The (11-20) surface of YAlO3 (R-3c) (10.6 Å film) was studied in SCAN, where its VBM depth below vacuum equals 6.77 eV.
Zn substituting for Pt in PtAgCuIn (Pmmm) (12.5% Zn) was studied in r2SCAN, where its average DOS within approximately ±0.4 eV of the Fermi level equals 0.327 states/eV per atom.
Within WC, the Mgᵢ[0] defect in CdMgTe₂ (#156) (36-atom simulation cell) is found to have a theoretical largest energy gap near the Fermi level of 0.716 eV and a theoretical occupied-unoccupied gap of 0.507 eV.
A sheet of CrBr2 (C2/m) (2 layers) was studied in r2SCAN+rVV10 (remark: not the ground state), where its VBM depth below vacuum equals 5.26 eV.